Computed values

Calculations on a vacancy of O in HfO2 (Pca21) (on the O site with 4 Hf neighbours at a mean 2.18 Å, net spin 0 μB at charge 0 and 1 μB at charge -1) with DFT (r2SCAN) (remark: from an extrapolated curve; such values missed their lab check) yield a relaxation energy in charge state -1, from the equilibrium geometry of charge state 0 of 0.69 eV and a dimensionless Huang–Rhys coupling constant S for the defect relaxing in charge state -1 from its charge 0 geometry of 20.